Calculated properties

tetragonal Ir$_2$CuZn$_5$ [I4/mmm, No. 139]
functional: r2SCAN+SOC
remark: doubtful
density of states within about 0.4 eV of the Fermi level: 0.330 states/eV per atom

Chevrel-phase YMo$_6$S$_8$
functional: r2SCAN
density of states within about 0.4 eV of the Fermi level: 0.361 states/eV per atom

Ti5Pd2NiSi8 [Pm], Ta substituting for Ti (site 3 of 5), 10% Ta
functional: PBEsol
density of states within about 0.4 eV of the Fermi level: 0.473 states/eV per atom

tetragonal Mg$_2$Co$_2$Ge [P4/mbm, No. 127], Ge-site In, doped with 12.5% indium
functional: r2SCAN+rVV10
remark: doubtful: the run may have ended in a false, metastable or unconverged electronic or spin state
density of states within about 0.4 eV of the Fermi level: 0.604 states/eV per atom
spin polarisation near the Fermi level: -23.34 %
net spin moment of the cell: 14.36 μB
largest spin moment on one atom: 1.180 μB

rhombohedral Pd$_2$Te$_3$ [R$\bar{3}$, No. 148], neutral interstitial N atom, 40-atom supercell
functional: r2SCAN+SOC
density of states within about 0.4 eV of the Fermi level: 0.477 states/eV per atom

tetragonal Co$_4$Cu [I4/mmm, No. 139]
functional: r2SCAN
density of states within about 0.4 eV of the Fermi level: 0.759 states/eV per atom
spin polarisation near the Fermi level: -64.93 %
largest spin moment on one atom: 1.911 μB

monoclinic LaY$_5$P$_2$As$_4$ [C2/m, No. 12]
functional: r2SCAN
density of states within about 0.4 eV of the Fermi level: 0.085 states/eV per atom
energy of mixing from La3PAs2 and Y3PAs2 in the Immm structure: 13.18 meV/atom

tetragonal Y$_2$ScAg [P4/mmm, No. 123], Sc-site Cd, substituted fraction x = 1/8
functional: r2SCAN
density of states within about 0.4 eV of the Fermi level: 1.306 states/eV per atom

tetragonal Ba$_2$TiRuO$_6$ [I4/mmm, No. 139], Ba-site Sr, substituted fraction x = 1/6
functional: HSE06
density of states within about 0.4 eV of the Fermi level: 0.034 states/eV per atom
spin polarisation near the Fermi level: -96.79 %
net spin moment of the cell: 6 μB
largest spin moment on one atom: 1.306 μB

Ag2Ta2Se5S [Cm]
functional: r2SCAN
density of states within about 0.4 eV of the Fermi level: 0.064 states/eV per atom
energy of mixing from AgTaS3 and AgTaSe3 in the Cmcm structure: 6.199 meV/atom

orthorhombic YPt$_5$Pd$_2$ [Pbam, No. 55], Pd-site Cu, substituted fraction x = 1/8
functional: r2SCAN
density of states within about 0.4 eV of the Fermi level: 0.920 states/eV per atom

La8As2PNS3 [C2/m]
functional: r2SCAN
density of states within about 0.4 eV of the Fermi level: 0.606 states/eV per atom
energy of mixing from La8P3NS3 and La8As3NS3 in the R-3m structure: 1.421 meV/atom

TaWS2Se2 [R3m]
functional: r2SCAN
density of states within about 0.4 eV of the Fermi level: 0.349 states/eV per atom

CaCu3O4 [Pm-3n], neutral Ca vacancy, 32-atom cell
functional: optPBE-vdW
density of states within about 0.4 eV of the Fermi level: 0.422 states/eV per atom

CaPtAs [P-6m2], Sr substituting for Ca, 12.5% Sr
functional: PBEsol
remark: doubtful
density of states within about 0.4 eV of the Fermi level: 0.423 states/eV per atom

hexagonal Sc$_2$CoAl$_3$ [P6$_3$/mmc, No. 194]
functional: r2SCAN+rVV10
density of states within about 0.4 eV of the Fermi level: 0.632 states/eV per atom

alpha-WC, W-site Mg, doped with 2.78% magnesium
functional: r2SCAN
density of states within about 0.4 eV of the Fermi level: 0.204 states/eV per atom

ZrTi3Te12 [Cm]
functional: r2SCAN+D3(BJ)
density of states within about 0.4 eV of the Fermi level: 0.316 states/eV per atom
energy of mixing from ZrTe3 and TiTe3 in the P21/m structure: 6.779 meV/atom

L12 Pt$_3$In [Pm$\bar{3}$m, No. 221], Pt-site Sn, substituted fraction x = 1/24
functional: LDA
density of states within about 0.4 eV of the Fermi level: 0.541 states/eV per atom

MgAu4CuAl2 [R-3m], neutral Mg vacancy, 32-atom cell
functional: r2SCAN
density of states within about 0.4 eV of the Fermi level: 0.281 states/eV per atom

cubic Zr$_{16}$Zn$_{15}$Cu [Fm$\bar{3}$m, No. 225]
functional: r2SCAN-L
density of states within about 0.4 eV of the Fermi level: 0.598 states/eV per atom

monoclinic La$_3$YPt$_8$ [Cm, No. 8], Pt-site Ag (site 1 of 4), substituted fraction x = 1/24
functional: r2SCAN+rVV10
density of states within about 0.4 eV of the Fermi level: 0.466 states/eV per atom

trigonal SnGe$_5$ [P$\bar{3}$m1, No. 164], neutral Ge-site vacancy (site 3 of 5), 36-atom supercell
functional: LDA
remark: doubtful
density of states within about 0.4 eV of the Fermi level: 0.222 states/eV per atom

tetragonal ScAg$_2$Sb [P4/mmm, No. 123], neutral Sb-site vacancy, 32-atom supercell
functional: r2SCAN-L
density of states within about 0.4 eV of the Fermi level: 0.421 states/eV per atom

tetragonal Ru$_8$GeSi$_7$ [P4/mmm, No. 123], Si-site Sb (site 5 of 5), doped with 7.14% antimony
functional: HSE12s
density of states within about 0.4 eV of the Fermi level: 0.121 states/eV per atom

Nb3W2Mo2 [Fmmm]
functional: r2SCAN+SOC
density of states within about 0.4 eV of the Fermi level: 0.609 states/eV per atom

G-phase Ti$_6$Ni$_7$Al$_{16}$, neutral Al-site vacancy (12-fold site), 29-atom supercell
functional: r2SCAN
density of states within about 0.4 eV of the Fermi level: 0.426 states/eV per atom

orthorhombic Ta$_7$Nb$_5$ [Cmmm, No. 65], Nb-site Ti (site 3 of 3), substituted fraction x = 1/10
functional: HSE06
density of states within about 0.4 eV of the Fermi level: 1.135 states/eV per atom

tetragonal Rh$_2$PdSb [I4/mmm, No. 139]
functional: r2SCAN
density of states within about 0.4 eV of the Fermi level: 0.907 states/eV per atom

NbMo8 [I4/mmm]
functional: HSE06
density of states within about 0.4 eV of the Fermi level: 0.446 states/eV per atom

rhombohedral Ag$_{12}$In$_6$Sn [R$\bar{3}$, No. 148], neutral Sn-on-Ag antisite (10-fold site), 38-atom supercell
functional: HSE06
density of states within about 0.4 eV of the Fermi level: 0.251 states/eV per atom

triclinic Hf$_2$Ti$_2$N$_3$ [P$\bar{1}$, No. 2]
functional: PBEsol
density of states within about 0.4 eV of the Fermi level: 0.430 states/eV per atom